* KRbCoF6 (space group F-43m, no. 216): rSCAN total magnetic moment per atom 0.56 Bohr magnetons per atom
* Ca2SiS4 (calcium thiosilicate) (space group Fddd, no. 70), (001) face, thickness t = 11.2 Å: GW (G0W0@PBEsol) computed minimum direct energy gap 4.820 eV
* rock-salt gallium telluride, substitutional Bi on the Ga site (Bi_Ga), 1 in every 27 substituted: HSE06 (remark: doubtful) density of states N(E) averaged over approximately E_F ± 0.4 eV 0.440 states/eV per atom
* VMo2NbSe8 (space group P-6m2, no. 187), substitutional Cl on the Se site (Cl_Se) (site 4 of 4), 1 in every 24 substituted: HSE06+D3(BJ) (remark: doubtful) energy of substitution -0.98 eV
* Zr3IrN (space group Cmcm, no. 63), neutral vacancy on the Ir sublattice (V_Ir), 30-atom supercell, elemental reference states: HSE06 (remark: doubtful: it includes the strain energy of another functional's geometry) defect formation energy 3.37 eV
* In3GaSe4 (space group R3m, no. 160): rVV10 lattice parameter a 4.045 Å, c-axis lattice parameter 49.67 Å
* Ir3In7 (space group Im-3m): HSEsol computed width of the largest electronic gap close to E_F 0.291 eV, computed ε(lowest unoccupied) − ε(highest occupied) 0.291 eV
* Hf2NiSi2 (010) surface (space group C2/m, no. 12), thickness t = 5.8 Å: r²SCAN+rVV10 density of states N(E) averaged over approximately E_F ± 0.2 eV 0.754 states/eV per atom